Calculated properties

MgCd5Hg2Se8 [Cm] by WC (remark: doubtful: it includes the strain energy of another functional's geometry) => mixing enthalpy with respect to R3m Cd3HgSe4 and R3m Mg3HgSe4 0.361 meV atom⁻¹
Mg2CdHgSe4 [#8] by PET-OMAD-S (machine-learned potential) => mixing enthalpy with respect to R3m Cd3HgSe4 and R3m Mg3HgSe4 1.540 meV atom⁻¹